Calculated properties

Formula; Space group; Case; Method; Computed band-gap energy [eV]
TeAsI; P2₁/m; -1.2% biaxial strain in the (100) plane; LDA; 0.88